Computed values

Hg$_3$Te$_2$I$_2$ (I2$_1$3); DD-RSH-CAM with spin-orbit coupling; offset of the lowest direct gap above the band gap calculated with DD-RSH-CAM 0.00 eV
quartz-type BPO$_4$; DD-RSH-CAM; offset of the lowest direct gap above the band gap calculated with DD-RSH-CAM 0.16 eV
rhombohedral BiAlO3 (R3c); DD-RSH-CAM with spin-orbit coupling; offset of the lowest direct gap above the band gap calculated with DD-RSH-CAM 0.00 eV
Ca$_2$ZnN$_2$ (I4/mmm); DD-RSH-CAM with spin-orbit coupling; offset of the lowest direct gap above the band gap calculated with DD-RSH-CAM 0.13 eV
LiBeH$_3$ (R$\bar{3}$); DD-RSH-CAM; offset of the lowest direct gap above the band gap calculated with DD-RSH-CAM 0.09 eV
InAlSnCl6 (Pna21); DD-RSH-CAM with spin-orbit coupling; offset of the lowest direct gap above the band gap calculated with DD-RSH-CAM 0.01 eV
KAg$_2$PS$_4$ (I$\bar{4}$2m); DD-RSH-CAM with spin-orbit coupling; offset of the lowest direct gap above the band gap calculated with DD-RSH-CAM 0.38 eV
K$_3$ZnH$_5$ (I4/mcm); DD-RSH-CAM with spin-orbit coupling; offset of the lowest direct gap above the band gap calculated with DD-RSH-CAM 0.05 eV
NaMgAs (P4/nmm); DD-RSH-CAM with spin-orbit coupling; offset of the lowest direct gap above the band gap calculated with DD-RSH-CAM 0.00 eV
CsPbBr$_3$ (C2/m); DD-RSH-CAM with spin-orbit coupling; offset of the lowest direct gap above the band gap calculated with DD-RSH-CAM 0.10 eV
CsZnAuS$_2$ (Cmme); DD-RSH-CAM with spin-orbit coupling; offset of the lowest direct gap above the band gap calculated with DD-RSH-CAM 0.02 eV
Cs$_2$RbAlBr$_6$ (Fm$\bar{3}$m); DD-RSH-CAM with spin-orbit coupling; offset of the lowest direct gap above the band gap calculated with DD-RSH-CAM 0.00 eV
Lu$_3$O$_4$I (Cmcm); DD-RSH-CAM with spin-orbit coupling; offset of the lowest direct gap above the band gap calculated with DD-RSH-CAM 0.15 eV
wurtz-stannite AgCd$_2$GaS$_4$; DD-RSH-CAM with spin-orbit coupling; offset of the lowest direct gap above the band gap calculated with DD-RSH-CAM 0.00 eV
Cs$_4$TlBr$_5$ (R$\bar{3}$m); DD-RSH-CAM with spin-orbit coupling; offset of the lowest direct gap above the band gap calculated with DD-RSH-CAM 0.08 eV
Tl2SnF6 (P-3m1); DD-RSH-CAM with spin-orbit coupling; offset of the lowest direct gap above the band gap calculated with DD-RSH-CAM 0.14 eV
PbSiSe$_3$ (P2$_1$/c); DD-RSH-CAM with spin-orbit coupling; offset of the lowest direct gap above the band gap calculated with DD-RSH-CAM 0.02 eV
Mg$_3$GeSe$_4$ (I4/mmm); DD-RSH-CAM with spin-orbit coupling; offset of the lowest direct gap above the band gap calculated with DD-RSH-CAM 0.20 eV
Rb$_2$Se$_3$ (Cmc2$_1$); DD-RSH-CAM with spin-orbit coupling; offset of the lowest direct gap above the band gap calculated with DD-RSH-CAM 0.09 eV
Cs$_2$KP$_7$ (Cm); DD-RSH-CAM with spin-orbit coupling; offset of the lowest direct gap above the band gap calculated with DD-RSH-CAM 0.14 eV
Li$_2$SrCaH$_6$ (P4/mmm); DD-RSH-CAM with spin-orbit coupling; offset of the lowest direct gap above the band gap calculated with DD-RSH-CAM 1.67 eV
GaGeTe (R$\bar{3}$m); DD-RSH-CAM with spin-orbit coupling; offset of the lowest direct gap above the band gap calculated with DD-RSH-CAM 0.00 eV
cotunnite (PbCl$_2$); DD-RSH-CAM with spin-orbit coupling; offset of the lowest direct gap above the band gap calculated with DD-RSH-CAM 0.18 eV
Na$_4$HgP$_2$ (R$\bar{3}$m); DD-RSH-CAM with spin-orbit coupling; offset of the lowest direct gap above the band gap calculated with DD-RSH-CAM 0.22 eV
BiSn2Se2Br3 (Cmc21); DD-RSH-CAM with spin-orbit coupling; offset of the lowest direct gap above the band gap calculated with DD-RSH-CAM 0.00 eV
CaCd(CO$_3$)$_2$ (R32); DD-RSH-CAM with spin-orbit coupling; offset of the lowest direct gap above the band gap calculated with DD-RSH-CAM 0.84 eV
KAgSe (P$\bar{6}$m2); DD-RSH-CAM with spin-orbit coupling; offset of the lowest direct gap above the band gap calculated with DD-RSH-CAM 0.17 eV
HfONH (Pnma); DD-RSH-CAM with spin-orbit coupling; offset of the lowest direct gap above the band gap calculated with DD-RSH-CAM 0.13 eV
α-Sr$_3$(PO$_4$)$_2$ (R$\bar{3}$m); DD-RSH-CAM with spin-orbit coupling; offset of the lowest direct gap above the band gap calculated with DD-RSH-CAM 0.16 eV
CdZnS$_2$ (Pna2$_1$); DD-RSH-CAM with spin-orbit coupling; offset of the lowest direct gap above the band gap calculated with DD-RSH-CAM 0.00 eV
Cs$_2$HBr (R$\bar{3}$m); DD-RSH-CAM with spin-orbit coupling; offset of the lowest direct gap above the band gap calculated with DD-RSH-CAM 0.14 eV
Ga$_3$PSe$_3$ (Pc); DD-RSH-CAM with spin-orbit coupling; offset of the lowest direct gap above the band gap calculated with DD-RSH-CAM 0.00 eV